| Compound | Symmetry | Case | Method | Remark | Result |
|---|---|---|---|---|---|
| AgMgGaSe3 | Cm | Ag vacancy | r2SCAN+rVV10 with HSE06 band edges | further charges may be stable | unpaired-electron count n_unp at a net charge of 0 1; unpaired-electron count n_unp at a net charge of -1 0.00 |
| WS2 | P-6m2 | - | r2SCAN+rVV10 | - | exfoliation energy (E_exf) 20.0 meV/Å^2; energy of exfoliation 58 meV per atom; E_exf (lower-energy stacking) 22.7 meV/Å^2; monolayer ionization potential 5.96 eV |
| alpha-Al2O3 | R-3c | complex of a Ga dopant on an Al site and an interstitial Cu atom | DFT-HSE06 | the host may rearrange around Ga_Al–Cu_i(-1); some electrons of Ga_Al(-2) may be the host's own; the host may rearrange around Cu_i(-1) | pairing energy for E_F at the CBM (positive if bound) 0.47 eV |
| Sr2Pb2EuCu3O8 | P4/mmm | (101) surface plane, a half-occupied layer of Eu termination above PbO | DFT-r2SCAN | - | mean in-plane tensile surface stress 1.3 N/m |
| ordered Ga0.25Al0.75N | P-43m | O dopant on a N site, at the defect's most favorable μ limit | r2SCAN with HSE06 band edges | further charges may be stable | ΔE_f(q = +1) with the Fermi energy at the VBM -2.14 eV; ΔE_f(q = -1) with the Fermi energy at the VBM 7.13 eV |
| ScGeSbO6 | P4_2nm | W dopant on a Sb site | DFT-HSE06 | - | (+/0) donor level above the valence band 2.64 eV; (+/0) donor level below the conduction band 1.15 eV |
| Ca3Al2As4 | C2/c | As self-interstitial, at the defect's most favorable μ limit | r2SCAN with HSE06 band edges | - | midgap formation energy 0.99 eV |
| Cu2InAlS4 | I-4 | (102) surface plane, Cu2InAlS3 termination above S, from the bulk band edges | DFT-HSE06 | - | electron affinity χ 4.05 eV |
| LaPtIn | P-62m | neutral vacant La site, under lanthanum-rich conditions | DFT-r2SCAN | - | ΔE_f without atomic relaxation 3.99 eV; change in total magnetic moment 0.0 Bohr magnetons |
| C40 CrSi2 | P6_222 | vacant Si site, at the defect's most favorable μ limit | r2SCAN with HSE06 band edges | further charges may be stable | midgap formation energy 0.17 eV |
| AlTaO4 | C2/m | (001) surface plane, 2 O termination above Al | DFT-r2SCAN | - | height of occupied surface states above the valence-band maximum (VBM) 0.39 eV; mean in-plane tensile surface stress 4.8 N/m |
| TmAgSe2 | P2_12_12_1 | Fe dopant on a Tm site, at the defect's most favorable μ limit | r2SCAN with HSE06 band edges | further charges may be stable | midgap formation energy 0.59 eV |
| ZrNb2C2 | Immm | (103) surface plane, Nb termination above ZrC2 | DFT-r2SCAN | - | surface relaxation Δz of the outer Nb atoms (relative to the slab center, outward positive) -0.21 Å |
| BaMgH4 | Cmcm | (100) surface plane, BaMgH4 termination above BaMgH4, from the bulk band edges | DFT-r2SCAN | - | electron affinity χ 0.74 eV |
| CaYAuTe3 | P21/m | (10-1) surface, ending in Ca over Te, from the bulk band edges | r2SCAN+rVV10 | - | ionization potential 3.87 eV |
| Rb3Ti3P7S25 | P63 | neutral Rb vacancy, Rb-rich | r2SCAN+rVV10 | - | energy of formation 4.58 eV |
| BaNb7O9 | P4/mmm | (101) surface plane, a half-occupied layer of O termination above Nb2O2 | DFT-r2SCAN | - | mean in-plane tensile surface stress 1.3 N/m |
| IrSn2 | Fm-3m | (110) surface plane, a half-occupied layer of IrSn2 termination above IrSn2 | DFT-r2SCAN | - | γ_surf 0.97 J/m² |
| gamma-TeO2 | P2_12_12_1 | Cl dopant on an O site, Wyckoff position 4a (0.17, 0.25, 0.22) | r2SCAN with HSE06 band edges | - | zero-phonon line for hole capture in charge state 0 2.86 eV; relaxation energy for hole capture in charge state 0 1.07 eV; average phonon energy for hole capture in charge state 0 38 meV; HR factor S, lower limit (h⁺ capture, charge state 0) 28.1; classical hole capture barrier from the configuration coordinate diagram (initial charge 0) 0.76 eV; emission maximum assuming radiative hole capture by a center of charge 0 1.80 eV |
| ordered SrSe0.25S0.75 | C2/m | vacant S site, 2d position, fractional coordinates 0, 0.5, 0.5 | r2SCAN+rVV10 with HSE06 band edges | further charges may be stable | PL band width W(300 K) for electron capture by the +2 state 0.44 eV |
| C30H28Co2N6O10 | P-1 | (001) surface plane, N termination above 2 H | r2SCAN+rVV10 | - | local moment on the cobalt atoms nearest the surface 2.48 Bohr magnetons |
| C12H6KN4O2S | P2_1/m | (10-1) surface plane, H termination above H, C, a half-occupied layer of H, C, H, C, CH and N, from the bulk band edges | r2SCAN+rVV10 | - | electron affinity χ 3.63 eV |
| MoO2Br2 | Cc | - | r2SCAN+rVV10 | - | monolayer thickness excluding van der Waals radii 4.81 Å; repeat distance per layer in the bulk 7.48 Å; shortest interlayer contact distance d_min 3.75 Å |
| Er(OH)2Cl | P2_1/m | (100) surface plane, O termination above H | r2SCAN+rVV10 | - | γ_surf 0.55 J/m² |